DFT results

BaLaTe2 [R-3m]
functional: DFT-PBEsol
volume per atom: 36.4 Å^3/atom

orthorhombic SiTe (silicon monotelluride) [Cmc2_1, #36], -3% isotropic strain within the (010) plane
functional: rVV10
volume per atom: 28.5 Å^3/atom

cubic intermetallic LiYPtSn [F-43m, #216]
functional: DFT-r2SCAN
volume per atom: 18.8 Å^3/atom

Li6S2Se [I4/mmm]
functional: PET-OMat-S (machine-learned potential)
volume per atom: 16.3 Å^3/atom

monoclinic HSbS2 [C2/m, #12], +0.8% isotropic strain within the (010) plane
functional: HSE06+D3(BJ)
volume per atom: 19.9 Å^3/atom

monoclinic Au2CdSiSeTe3 [Cm, #8]
functional: SevenNet-l3i5 (machine-learned potential)
volume per atom: 30.7 Å^3/atom

cubic RuSi (ruthenium monosilicide) [F-43m, #216]
functional: DFT (LDA)
volume per atom: 18.0 Å^3/atom

cubic RbRaF6 (rubidium radium fluoride) [Pm-3, #200], -2% [001] uniaxial strain
functional: DFT-PBEsol
volume per atom: 17.2 Å^3/atom